Computed values

Crystal; Symmetry; System; Method; E_vac − EF [eV]
Ir3InGa2; P-3m1; (01-12) surface; r2SCAN; 4.91
Sc5C; C2/m; (30-2) surface; r2SCAN; 3.41
Zr6Co2N; C2/m; (100) surface; r2SCAN; 3.83
CoGaGe; P21/m; (012) surface, no spin; r2SCAN; 4.60
TiVMo2; Fm-3m; (110) surface; r2SCAN; 4.62
NiIr2; Immm; (110) surface, no spin; r2SCAN; 5.43
YPt4In4; P63/mmc; (10-12) surface; r2SCAN; 3.76
Sr5Sn2Bi; I4/mcm; (001) surface; PBEsol; 3.37
Ta6Ni7; R-3m; (10-14) surface; r2SCAN; 4.11
HfPdGa2; Pnma; (110) surface; r2SCAN; 4.26
Li2AgSn2; I41/amd; (103) surface; r2SCAN; 3.81
CaAg6Ga2; P4/mmm; (112) surface; r2SCAN; 4.19